At the r2SCAN level, hexagonal SrPt3ZnB (P6/mmm, No. 191) shows an elongation of the Wulff shape of 1, a flatness of the Wulff construction of 1.03, a relative area of the most exposed facet family in the Wulff construction of 43 %, an average surface energy γ_avg of the Wulff particle of 1.389 J/m², an E_form (5 nm NP) of -0.633 eV per atom and an equilibrium crystal shape (ECS) sphericity Ψ of 0.96.
At the r2SCAN level, FeBe12 (I4/mmm) shows an elongation of the Wulff shape of 1.02, a flatness of the Wulff construction of 1, a relative area of the most exposed facet family in the Wulff construction of 23 %, an average surface energy γ_avg of the Wulff particle of 2.105 J/m², an E_form (5 nm NP) of 0.125 eV per atom and an equilibrium crystal shape (ECS) sphericity Ψ of 0.96.
At the r2SCAN level, orthorhombic NiGe (Pnma) shows an elongation of the Wulff shape of 1.03, a flatness of the Wulff construction of 1.067, a relative area of the most exposed facet family in the Wulff construction of 26 %, an average surface energy γ_avg of the Wulff particle of 1.41 J/m², an E_form (5 nm NP) of -0.115 eV per atom and an equilibrium crystal shape (ECS) sphericity Ψ of 0.95.